Relaxed structures from a DFT study of interstitial Cu at the Se core of the 30° Shockley partial in ZnSe (F-43m)

They can include metastable forms and reference structures, such as a clean host or a free molecule. Learned potentials proposed many of the starting structures, and made any amorphous part.

The defect in the dipole's cell (CuSe288Zn288, charge +3), relaxed in r2SCAN:
577
Lattice="21.4935 -19.6491 0.9503 20.2659 19.6491 -1.1305 0 0 16.0278" pbc="T T T"
Zn 27.24 10.239 -0.553
Se 11.01 9.387 -0.505
Se 27.232 12.681 -0.531
Zn 24.967 6.967 -0.419
Se 17.994 9.395 -0.371
Se 24.941 9.41 -0.447
Zn 13.335 10.199 -0.418
Zn 20.307 10.211 -0.38
Se 13.349 12.667 -0.425
Se 20.305 12.666 -0.368
Zn 15.677 13.471 -0.363
Zn 22.614 13.487 -0.414
Se 22.645 15.942 -0.354
Zn 15.801 3.68 -0.258
Zn 22.743 3.686 -0.256
Se 15.714 6.131 -0.348
Se 22.675 6.131 -0.345
Zn 18.03 6.942 -0.329
Zn 18.049 16.765 -0.282
Se 20.454 2.856 -0.223
Se 18.331 -0.411 -0.05
Se 25.249 -0.43 -0.057
Zn 13.706 0.422 -0.071
Zn 20.624 0.41 -0.067
Zn 27.493 0.461 -0.085
Se 11.41 -0.431 -0.005
Se 16.16 -3.677 0.132
Se 23.119 -3.687 0.105
Zn 18.464 -2.861 0.086
Zn 25.43 -2.888 0.136
Se 30.2 -3.629 0.242
Zn 11.542 -2.886 0.201
Se 27.866 -6.957 0.273
Zn 30.183 -6.129 0.344
Zn 9.28 -6.186 0.426
Se 9.26 -3.739 0.391
Zn 32.549 -2.91 0.576
Se 37.215 -3.714 0.654
Zn 4.682 -2.871 0.705
Se 4.779 -0.41 0.798
Se 32.768 -0.414 0.847
Se 39.665 -0.422 0.799
Zn 37.389 0.427 0.848
Zn 2.497 0.439 0.908
Se 37.583 2.873 1.05
Zn 5.138 3.652 1.212
Zn 33.086 3.798 1.194
Se 33.072 6.216 1.256
Zn 30.742 0.67 1.403
Se 30.759 3.036 1.446
Zn 28.418 7.024 1.442
Se 28.412 9.454 1.44
Zn 7.523 6.903 1.463
Zn 26.062 13.475 1.488
Se 9.968 2.825 1.585
Se 12.212 6.128 1.587
Se 26.14 6.157 1.581
Zn 14.537 6.941 1.644
Se 14.509 9.398 1.593
Se 21.468 9.395 1.621
Zn 16.831 10.206 1.63
Zn 23.772 10.215 1.563
Se 16.837 12.665 1.638
Se 23.76 12.663 1.579
Zn 19.155 13.482 1.642
Zn 12.29 3.677 1.681
Zn 26.17 3.721 1.663
Se 19.2 6.128 1.681
Zn 21.505 6.946 1.657
Se 19.197 15.94 1.706
Zn 21.511 16.777 1.667
Se 16.976 2.863 1.764
Se 23.908 2.854 1.755
Zn 19.282 3.678 1.769
Se 8.064 -0.556 1.938
Se 28.711 -0.41 1.943
Zn 17.151 0.418 1.929
Zn 24.07 0.41 1.929
Se 14.85 -0.406 1.953
Se 21.786 -0.421 1.951
Zn 10.286 0.423 2.006
Se 24.272 -16.772 2.111
Zn 19.637 -15.935 2.134
Se 19.626 -3.679 2.099
Zn 14.985 -2.854 2.12
Zn 21.935 -2.873 2.095
Se 19.705 -13.486 2.206
Zn 22.025 -12.666 2.204
Se 22.046 -10.214 2.219
Zn 17.419 -9.384 2.24
Se 24.358 -6.953 2.207
Se 17.382 -6.937 2.214
Zn 19.696 -6.13 2.181
Se 12.683 -3.679 2.219
Se 26.64 -3.684 2.161
Zn 28.96 -2.897 2.203
Se 26.68 -13.537 2.255
Zn 15.125 -12.631 2.279
Se 15.103 -10.193 2.307
Zn 24.369 -9.414 2.252
Zn 26.678 -6.157 2.261
Zn 12.743 -6.13 2.295
Se 29.026 -10.272 2.357
Zn 10.46 -9.398 2.431
Zn 31.34 -9.432 2.434
Se 10.439 -6.958 2.43
Se 31.351 -6.952 2.367
Zn 8.098 -2.951 2.43
Zn 33.684 -6.171 2.524
Se 33.727 -3.693 2.582
Se 5.797 -3.728 2.681
Zn 36.077 -2.895 2.664
Se 36.231 -0.429 2.842
Zn 5.954 0.442 2.839
Zn 40.838 0.429 2.8
Se 1.365 -0.412 2.91
Zn 33.986 0.466 2.873
Zn 36.479 3.725 3.067
Se 6.324 2.846 3.236
Se 34.157 2.892 3.174
Zn 31.913 7.035 3.27
Se 29.597 6.239 3.433
Zn 8.704 3.597 3.518
Zn 29.561 3.828 3.464
Se 8.694 6.07 3.491
Se 11.012 9.392 3.503
Zn 27.236 10.241 3.454
Se 27.226 12.68 3.477
Zn 11.017 6.921 3.573
Zn 24.965 6.966 3.588
Se 17.995 9.396 3.637
Se 24.938 9.409 3.56
Zn 13.338 10.202 3.589
Zn 20.307 10.211 3.626
Se 13.353 12.671 3.582
Se 20.305 12.666 3.64
Zn 15.683 13.474 3.643
Zn 22.614 13.489 3.593
Se 13.48 2.863 3.712
Se 27.343 2.889 3.671
Se 15.713 6.133 3.659
Se 22.673 6.13 3.662
Zn 18.03 6.942 3.678
Se 22.644 15.944 3.656
Zn 18.064 16.769 3.722
Se 20.449 2.854 3.785
Zn 15.797 3.682 3.751
Zn 22.739 3.684 3.751
Se 18.308 -0.411 3.948
Se 25.252 -0.429 3.948
Zn 20.607 0.407 3.935
Zn 27.495 0.463 3.92
Se 11.423 -0.42 4.035
Zn 13.714 0.424 3.952
Se 20.781 -16.771 4.123
Zn 23.111 -15.941 4.118
Se 16.139 -3.671 4.131
Se 23.122 -3.688 4.111
Zn 18.448 -2.859 4.089
Zn 25.432 -2.887 4.142
Se 23.183 -13.491 4.201
Zn 18.568 -12.659 4.217
Se 18.571 -10.211 4.237
Zn 20.888 -9.4 4.222
Se 20.864 -6.947 4.187
Zn 16.214 -6.121 4.213
Zn 23.181 -6.146 4.2
Se 30.2 -3.63 4.249
Zn 11.526 -2.874 4.224
Cu 8.015 -0.543 4.213
Se 16.251 -13.481 4.269
Zn 25.515 -12.697 4.251
Se 25.538 -10.235 4.26
Zn 13.94 -9.376 4.314
Zn 27.865 -9.435 4.345
Se 27.866 -6.958 4.28
Se 13.9 -6.931 4.297
Se 11.624 -10.181 4.428
Zn 9.275 -6.184 4.448
Zn 30.184 -6.129 4.351
Se 9.246 -3.741 4.44
Zn 32.549 -2.911 4.583
Se 37.227 -3.711 4.661
Zn 4.68 -2.867 4.71
Se 4.778 -0.404 4.835
Se 39.698 -0.419 4.803
Se 32.765 -0.415 4.853
Zn 2.496 0.44 4.922
Zn 37.414 0.424 4.854
Se 37.592 2.872 5.056
Zn 5.119 3.683 5.219
Zn 33.086 3.796 5.195
Se 33.073 6.214 5.249
Zn 30.739 0.671 5.407
Zn 28.419 7.026 5.449
Se 28.411 9.456 5.447
Se 30.759 3.037 5.451
Zn 7.522 6.908 5.474
Zn 26.057 13.465 5.495
Se 9.951 2.826 5.586
Se 12.208 6.125 5.595
Se 26.14 6.158 5.587
Se 14.508 9.396 5.6
Se 21.465 9.394 5.628
Zn 16.83 10.205 5.637
Zn 23.769 10.211 5.571
Se 16.837 12.665 5.646
Se 23.755 12.66 5.588
Zn 19.156 13.483 5.649
Zn 12.278 3.674 5.685
Zn 26.171 3.721 5.669
Se 19.197 6.126 5.689
Zn 14.534 6.938 5.651
Zn 21.502 6.944 5.664
Se 19.202 15.942 5.717
Zn 21.517 16.778 5.679
Se 16.971 2.861 5.773
Se 23.909 2.854 5.761
Zn 19.278 3.677 5.777
Se 21.787 -0.423 5.948
Se 28.71 -0.41 5.949
Zn 17.147 0.415 5.941
Zn 24.071 0.41 5.932
Se 14.846 -0.407 5.979
Zn 10.292 0.436 6.038
Se 24.265 -16.768 6.121
Zn 19.648 -15.94 6.137
Se 19.626 -3.68 6.095
Zn 14.979 -2.856 6.13
Zn 21.934 -2.874 6.097
Se 19.71 -13.49 6.212
Zn 22.031 -12.672 6.208
Se 22.048 -10.218 6.226
Zn 17.42 -9.386 6.241
Se 24.359 -6.955 6.213
Se 17.383 -6.939 6.211
Zn 19.696 -6.131 6.183
Se 12.673 -3.677 6.237
Se 26.64 -3.684 6.168
Zn 28.96 -2.897 6.21
Se 26.674 -13.514 6.266
Zn 15.126 -12.633 6.281
Se 15.104 -10.195 6.302
Zn 24.371 -9.417 6.256
Zn 26.678 -6.158 6.267
Zn 12.737 -6.127 6.305
Se 29.027 -10.268 6.367
Zn 10.455 -9.383 6.445
Zn 31.342 -9.432 6.442
Se 31.352 -6.951 6.375
Se 10.428 -6.94 6.461
Zn 33.686 -6.171 6.53
Zn 8.09 -2.981 6.487
Se 8.107 -0.553 6.491
Se 33.729 -3.693 6.587
Se 5.788 -3.739 6.691
Zn 36.079 -2.895 6.666
Se 36.232 -0.428 6.838
Zn 40.86 0.425 6.818
Se 1.396 -0.412 6.942
Zn 5.928 0.47 6.865
Zn 33.986 0.468 6.874
Zn 36.48 3.725 7.07
Se 6.3 2.865 7.244
Se 34.157 2.894 7.177
Zn 31.917 7.013 7.267
Se 29.597 6.233 7.437
Zn 8.681 3.584 7.514
Zn 29.559 3.823 7.469
Se 8.69 6.06 7.503
Se 11.009 9.385 7.511
Zn 27.24 10.239 7.463
Se 27.227 12.681 7.487
Zn 11.012 6.913 7.581
Zn 24.966 6.966 7.594
Se 17.991 9.393 7.644
Se 24.941 9.409 7.567
Zn 13.335 10.197 7.596
Zn 20.304 10.21 7.634
Se 13.35 12.666 7.589
Se 20.304 12.666 7.648
Zn 15.679 13.471 7.649
Zn 22.613 13.488 7.603
Se 13.466 2.851 7.72
Se 27.341 2.886 7.677
Se 15.706 6.125 7.667
Se 22.675 6.13 7.668
Zn 18.024 6.939 7.685
Se 22.65 15.946 7.672
Zn 18.055 16.765 7.726
Se 20.454 2.854 7.789
Zn 15.788 3.674 7.76
Zn 22.743 3.685 7.756
Se 18.331 -0.415 7.943
Zn 20.624 0.408 7.937
Zn 27.492 0.461 7.927
Se 25.248 -0.43 7.954
Zn 13.695 0.413 7.98
Se 20.784 -16.773 8.135
Zn 23.111 -15.944 8.13
Se 16.156 -3.682 8.125
Se 23.119 -3.689 8.115
Zn 18.46 -2.863 8.09
Zn 25.43 -2.888 8.148
Se 11.395 -0.427 8.099
Se 23.183 -13.493 8.212
Zn 18.568 -12.659 8.22
Se 18.569 -10.21 8.242
Zn 20.887 -9.4 8.226
Se 20.862 -6.946 8.191
Zn 16.223 -6.13 8.214
Zn 23.179 -6.148 8.206
Se 16.249 -13.48 8.273
Zn 25.51 -12.688 8.264
Se 25.536 -10.228 8.27
Zn 13.948 -9.391 8.313
Se 27.866 -6.955 8.287
Se 13.914 -6.948 8.289
Se 30.201 -3.629 8.256
Zn 11.529 -2.876 8.251
Se 11.635 -10.207 8.415
Zn 27.864 -9.431 8.353
Zn 30.184 -6.128 8.358
Zn 9.265 -6.153 8.487
Se 9.229 -3.695 8.526
Zn 32.549 -2.909 8.588
Se 37.22 -3.714 8.666
Zn 4.694 -2.887 8.723
Se 39.678 -0.422 8.796
Se 4.864 -0.421 8.888
Se 32.767 -0.414 8.856
Zn 37.399 0.427 8.854
Zn 2.554 0.43 8.956
Se 37.587 2.873 9.063
Zn 5.113 3.692 9.238
Zn 33.086 3.794 9.201
Se 33.072 6.212 9.257
Zn 30.739 0.669 9.412
Se 30.758 3.034 9.457
Zn 7.519 6.91 9.48
Zn 28.417 7.014 9.455
Se 28.411 9.442 9.453
Zn 26.058 13.446 9.508
Se 9.906 2.765 9.607
Se 12.193 6.097 9.603
Se 26.138 6.153 9.594
Se 14.5 9.384 9.607
Se 21.464 9.392 9.634
Zn 16.822 10.198 9.644
Zn 23.769 10.207 9.577
Se 23.753 12.655 9.597
Zn 12.254 3.64 9.693
Zn 26.17 3.716 9.676
Se 19.199 6.127 9.694
Zn 14.521 6.923 9.658
Zn 21.504 6.943 9.669
Se 16.831 12.658 9.653
Zn 19.148 13.478 9.656
Se 19.187 15.937 9.722
Zn 21.498 16.775 9.683
Se 16.98 2.861 9.774
Se 23.908 2.852 9.768
Zn 19.285 3.679 9.781
Zn 17.191 0.418 9.935
Zn 24.071 0.408 9.94
Se 14.904 -0.421 9.957
Se 21.787 -0.423 9.957
Se 28.709 -0.411 9.956
Se 24.269 -16.774 10.134
Zn 19.643 -15.937 10.143
Se 19.627 -3.68 10.104
Zn 15.014 -2.869 10.129
Zn 21.936 -2.874 10.104
Se 19.706 -13.488 10.219
Zn 22.027 -12.668 10.214
Se 22.045 -10.215 10.233
Zn 17.419 -9.387 10.248
Se 24.357 -6.954 10.221
Se 17.383 -6.94 10.219
Zn 19.696 -6.132 10.19
Se 12.721 -3.716 10.218
Se 26.639 -3.684 10.174
Zn 28.959 -2.898 10.216
Zn 10.347 0.42 10.151
Se 26.671 -13.509 10.279
Zn 15.125 -12.635 10.287
Se 15.103 -10.197 10.311
Zn 24.368 -9.415 10.267
Zn 12.762 -6.164 10.303
Zn 26.676 -6.157 10.275
Se 29.025 -10.267 10.373
Zn 10.469 -9.442 10.432
Zn 31.34 -9.432 10.448
Se 10.463 -7.008 10.429
Se 31.35 -6.952 10.382
Zn 33.684 -6.172 10.537
Se 33.726 -3.694 10.594
Zn 8.093 -3.053 10.607
Se 5.78 -3.752 10.719
Zn 36.075 -2.895 10.673
Se 36.229 -0.428 10.844
Zn 40.823 0.431 10.806
Se 1.35 -0.413 10.921
Zn 33.984 0.467 10.881
Zn 5.829 0.464 10.963
Zn 36.476 3.726 11.077
Se 34.154 2.893 11.186
Se 8.065 -0.592 11.266
Se 6.295 2.852 11.256
Zn 31.918 7.01 11.279
Se 29.597 6.23 11.446
Zn 8.688 3.59 11.549
Zn 29.56 3.82 11.477
Se 8.686 6.059 11.506
Se 11.008 9.383 11.516
Zn 27.235 10.217 11.472
Se 27.229 12.656 11.494
Zn 11.011 6.912 11.588
Zn 24.964 6.959 11.602
Se 24.935 9.401 11.574
Zn 13.334 10.196 11.602
Zn 20.303 10.205 11.641
Se 13.348 12.665 11.595
Zn 22.603 13.473 11.611
Se 13.487 2.855 11.719
Se 27.341 2.885 11.685
Se 15.711 6.131 11.672
Se 22.672 6.128 11.675
Zn 18.029 6.94 11.691
Se 17.99 9.392 11.65
Se 20.295 12.659 11.655
Zn 15.676 13.47 11.656
Se 22.612 15.927 11.677
Zn 18.049 16.768 11.734
Se 20.454 2.854 11.797
Zn 15.805 3.683 11.76
Zn 22.743 3.683 11.764
Zn 20.625 0.408 11.949
Zn 27.493 0.46 11.934
Se 11.569 -0.479 12.047
Se 18.331 -0.412 11.961
Se 25.249 -0.43 11.962
Zn 13.824 0.433 11.958
Se 20.775 -16.771 12.142
Zn 23.103 -15.939 12.136
Se 16.163 -3.681 12.141
Se 23.119 -3.688 12.124
Zn 18.466 -2.861 12.101
Se 23.178 -13.49 12.218
Zn 18.565 -12.658 12.228
Zn 20.885 -9.399 12.234
Se 20.861 -6.945 12.2
Zn 16.226 -6.131 12.225
Zn 23.178 -6.146 12.214
Zn 11.605 -2.939 12.237
Zn 25.43 -2.888 12.156
Se 16.247 -13.479 12.282
Zn 25.508 -12.692 12.28
Se 18.567 -10.209 12.25
Se 25.535 -10.231 12.28
Zn 13.947 -9.395 12.325
Se 13.918 -6.951 12.307
Se 27.865 -6.956 12.294
Se 30.199 -3.63 12.263
Se 11.634 -10.21 12.433
Zn 27.862 -9.433 12.362
Zn 30.182 -6.129 12.365
Zn 9.305 -6.324 12.464
Se 9.36 -3.896 12.462
Zn 32.548 -2.91 12.596
Se 37.215 -3.714 12.673
Zn 4.641 -2.909 12.737
Se 39.674 -0.419 12.804
Se 4.648 -0.439 12.877
Se 32.766 -0.414 12.865
Zn 37.394 0.426 12.861
Zn 2.397 0.463 12.964
Se 37.583 2.873 13.071
Zn 33.085 3.794 13.211
Zn 5.12 3.674 13.258
Se 33.071 6.212 13.27
Zn 30.739 0.669 13.421
Se 30.758 3.034 13.466
Zn 7.519 6.904 13.49
Zn 28.418 7.012 13.464
Se 28.413 9.441 13.463
Zn 26.069 13.472 13.51
Se 9.971 2.806 13.591
Se 12.209 6.121 13.607
Se 26.138 6.152 13.602
Se 14.505 9.394 13.614
Se 21.469 9.396 13.642
Zn 23.774 10.214 13.585
Se 23.765 12.665 13.6
Se 8.144 -0.603 13.701
Zn 12.295 3.672 13.697
Zn 26.171 3.716 13.684
Se 19.201 6.13 13.701
Zn 14.535 6.937 13.666
Zn 21.506 6.947 13.677
Zn 16.827 10.202 13.652
Se 16.83 12.661 13.66
Zn 19.147 13.478 13.665
Se 19.18 15.935 13.73
Zn 21.489 16.771 13.698
Se 16.981 2.864 13.782
Se 23.908 2.852 13.776
Zn 19.287 3.681 13.789
Zn 24.072 0.409 13.949
Se 14.9 -0.413 13.994
Se 21.788 -0.422 13.969
Se 28.709 -0.411 13.964
Zn 10.4 0.42 13.97
Zn 17.189 0.422 13.96
Se 24.253 -16.762 14.146
Se 19.628 -3.679 14.116
Zn 15.022 -2.862 14.145
Zn 21.936 -2.873 14.115
Zn 19.637 -15.934 14.152
Se 19.703 -13.486 14.226
Zn 22.024 -12.668 14.223
Se 22.044 -10.215 14.24
Se 24.356 -6.953 14.229
Se 17.383 -6.939 14.232
Zn 19.696 -6.13 14.2
Se 26.638 -3.683 14.182
Zn 28.959 -2.898 14.224
Se 26.671 -13.525 14.291
Zn 15.124 -12.634 14.298
Se 15.103 -10.196 14.324
Zn 17.418 -9.386 14.258
Zn 24.367 -9.414 14.275
Zn 12.763 -6.158 14.32
Zn 26.676 -6.157 14.282
Se 12.73 -3.708 14.255
Se 29.024 -10.272 14.38
Se 31.35 -6.954 14.388
Zn 8.139 -3.056 14.38
Zn 10.473 -9.445 14.461
Zn 31.339 -9.434 14.455
Se 10.47 -7.014 14.473
Zn 33.683 -6.173 14.544
Se 33.725 -3.695 14.601
Se 5.815 -3.72 14.696
Zn 36.074 -2.895 14.682
Zn 5.86 0.447 14.795
Zn 40.798 0.434 14.832
Se 36.228 -0.428 14.854
Zn 33.983 0.468 14.891
Se 1.313 -0.418 14.956
Zn 36.475 3.727 15.086
Se 6.354 2.802 15.245
Se 34.153 2.895 15.196
Zn 31.918 7.011 15.294
Zn 8.741 3.58 15.549
Zn 29.56 3.821 15.486
Se 8.695 6.054 15.509
Se 29.598 6.231 15.456
Zn 11.016 6.916 15.594
Se 13.482 2.861 15.73
Se 27.341 2.885 15.693
Se 20.769 -16.769 16.15
Zn 23.097 -15.935 16.152
Se 23.176 -13.486 16.227
Zn 18.565 -12.657 16.238
Zn 20.885 -9.398 16.242
Se 20.861 -6.944 16.209
Zn 16.225 -6.127 16.237
Zn 23.178 -6.145 16.222
Se 16.247 -13.478 16.292
Zn 25.508 -12.692 16.287
Se 18.567 -10.208 16.259
Se 25.536 -10.232 16.285
Zn 13.948 -9.388 16.338
Se 13.916 -6.945 16.325
Zn 27.863 -9.434 16.368
Se 11.638 -10.21 16.456
